DFT results

Formula, Space group, System, Method, Remark, Substitution energy [eV]
Pb3Mg3P2TeO14, P321, "N_O center (site 3 of 3), 1 of 28 replaced", SevenNet-0 (machine-learned potential), -, 4.4
Sn5In7, Pmm2, "Cd_Sn center (next to 6 In and 6 Sn), 1 of 15 replaced", r²SCAN, -, -0.2
Pd3RhAs8, R-3, "Au_Pd center, 1 of 6 replaced", SevenNet-0 (machine-learned potential), -, 0.9
InCuSi2O6, R3, "Ag_Cu center, 1 of 4 replaced", r²SCAN, -, 0.7
Nb3CN2, P-6m2, "P substituting for N (site 2 of 3), 1 in 16", r²SCAN, -, 2.8
Al6WTi, C2/m, "Hf_Ti center, 1 of 6 replaced", GGA-PBEsol, -, 0.3
MgCo2Sn, P4/mmm, "Ga substituting for Sn, 1 in 8", PET-OMat-S (machine-learned potential), -, -0.3
Hg3Cd3S2Te4, Pm, "Se_Te center (site 2 of 4), 1 of 8 replaced", vdW-DF3-opt2, -, -0.2
WAs2, C2/m, "Ru_W center, 1 of 12 replaced", TM, doubtful: it includes the strain energy of another functional's geometry, -0.1
AlB2-type MgB2, -, "Be_Mg center, 1 of 24 replaced", MS-B86bl, doubtful: it includes the strain energy of another functional's geometry, 1.1
LiO8, P-1, "Na_Li center, 1 of 4 replaced", HSE06+D3(BJ), "doubtful: the cells may differ in a second way, such as a distortion that only some of them made, so their differences needn't come from the stated change", 0.2
NbTaAsP, P1, "Hf_Nb center (next to 2 As and 4 P), 1 of 12 replaced", TM, doubtful: it includes the strain energy of another functional's geometry, -0.3